First-principles data

With r2SCAN, we obtain for CdI2-type zirconium diselenide a Fröhlich binding energy for holes of 43 meV and an electron polaron binding energy (Fröhlich model) of 31 meV.

Calculations on holes in AlZrSbO6 [P42nm] with HSE06+SOC yield a S at carrier concentration 1e+18 cm⁻³ and T = 300 K of 560 μV/K, a S at carrier concentration 1e+19 cm⁻³ and T = 300 K of 363 μV/K, a S at carrier concentration 1e+20 cm⁻³ and T = 300 K of 176 μV/K and a S at carrier concentration 1e+21 cm⁻³ and T = 300 K of 49 μV/K.

With r2SCAN, we obtain for trigonal BaGeTeO6 [P-31c] (at T = 600 K) a κ_ph ∥ a of 4.9 W m-1 K-1, a b-direction phonon thermal conductivity k_ph of 4.9 W m-1 K-1 and a lattice thermal conductivity along [001] of 2.3 W m-1 K-1.

Calculations on orthorhombic NaCdPO4 (sodium cadmium phosphate) [Pnma] with r2SCAN yield a static k value of 6.8.

With r2SCAN, we obtain for wurtz-stannite Ag2CdGeS4 a peak electromechanical coupling k² of the shear thickness mode of 5.7 %, a largest thin-film piezoelectric coefficient e_31,f of 0.47 C/m2 and an energy harvesting figure of merit in the optimum orientation of 2.5 GPa.

With HSE06, we obtain for rhombohedral Bi2CuFeO6 [R3] an electronic dielectric constant of 9.28, a refractive index of 3.05, an optical birefringence of 0.122, a normal-incidence reflectivity from ε_∞ of 0.256 and an electronic polarisability of 21.2 Å³ per formula unit.

With r²SCAN+U, we obtain for Zn2VO4 [C2/m] an average phonon frequency of the Zn atoms of 178 cm^-1, an average phonon frequency of the V atoms of 290 cm^-1 and an average phonon frequency of the O atoms of 439 cm^-1.

Calculations on hole carriers in monoclinic Al2O3 (aluminium oxide) [C2/m] with HSE06+SOC yield a S at carrier concentration 1e+18 cm⁻³ and T = 300 K of 742 μV/K, a S at carrier concentration 1e+19 cm⁻³ and T = 300 K of 543 μV/K, a S at carrier concentration 1e+20 cm⁻³ and T = 300 K of 345 μV/K and a S at carrier concentration 1e+21 cm⁻³ and T = 300 K of 143 μV/K.